With RPBE on rev-vdW-DF2 geometries, we obtain for one tungsten atom on an unsupported 1H-TaS<sub>2</sub> monolayer with a pair of sulfur vacancies stacked directly above one another in the two faces (remark: not checked against measurements) a barrier to cross the sheet from its landing position of 2.51 eV.
With ωB97M-V//ωB97X-D3(BJ), we obtain for gaseous SnF2(OH) (name: difluoro(hydroxo)tin) an energy change of the cation on relaxation from the neutral geometry of -1.06 eV and an energy of the relaxed anion relative to the anion at the neutral geometry of -0.71 eV.
With harmonic transition-state theory on RPBE//rev-vdW-DF2, we obtain for the surface reaction NH<sub>2</sub>* → NH* + H* on the Ni-terminated δ-Ni<sub>2</sub>Si(100) surface (axes b < a < c) a log10 of the forward rate constant in s⁻¹ at 200 °C of -2.8, a log10 of the forward rate constant in s⁻¹ at 300 °C of 0.0, a log10 of the forward rate constant in s⁻¹ at 400 °C of 1.9 and a log10 of the reverse reaction rate per site in s⁻¹ at unit coverages and 300 °C of 4.4.
Calculations on the band of the wag of NH2 bonded to Al and N (one mode per cell) at the reacting site after the step N2H4(g) → N2H3* + H* (at two bonded surface atoms (bare Al and bare N)) on clean AlN(10-10) (1.2 nm² cell) with PBEsol (remark: not checked against measurements; the product may have lower forms; rough, from few k-points) yield an infrared band strength per cell, summed over the two in-plane axes of 55 km/mol.